| crystal | space group | functional | energy of formation [eV/atom] |
|---|---|---|---|
| Ta2Ti2CN | P-3m1 | DFT (r2SCAN) | -1.07 |
| MgHf2C | #160 | RPA@r²SCAN | -0.48 |